V2MoRuCN in No. 5 by rev-vdW-DF2 (remark: doubtful: it includes the strain energy of another functional's geometry) -> Mo3RuCN–V3RuCN mixing energy (Imm2 endmembers as reference) -1.262 meV atom⁻¹